- Fm-3m YN(100) on F-43m ZnS(100): r2SCAN+rVV10 with HSE06 band edges valence offset (film less substrate) 0.89 eV, conduction offset (film less substrate) -1.45 eV